SiC (P6₃mc), 6H | r2SCAN | cell parameter a 3.077 Å | cell length c 15.102 Å
rutile-structured TiO₂ with P-for-Ti and N-for-O substitutions (1 and 1, respectively, per 16-f.u. supercell), stress-free Cm structure, most stable atomic arrangement found, ideal rutile cell setting (a ≤ b) | r2SCAN+rVV10 (remark: not checked against measurements; the rutile cell is partly reconstructed; the rutile cell can't hold a distortion that may lower it) | a-axis lattice constant 4.597 Å | lattice constant b 4.653 Å | unit-cell dimension c 2.951 Å | volume per formula unit 31.56 Å³
B3-type AlN with cation-site occupancies of 2.08% Li and 4.17% Ti, 0 GPa, Al₄₅Ti₂LiN₄₈ quasirandom supercell, single configuration | PBEsol (remark: not checked against measurements) | a-axis lattice constant 4.389 Å
layered hexagonal AlN co-doped with 16.7 cat% Mg and 16.7 cat% Ti, held flat, lattice-matched in plane to wurtzite (0001), biaxially strained by 0%, one SQS supercell (Al₃₂Mg₈Ti₈N₄₈) | LDA (remark: not checked against measurements) | a-axis lattice constant 3.168 Å | cell length c 4.348 Å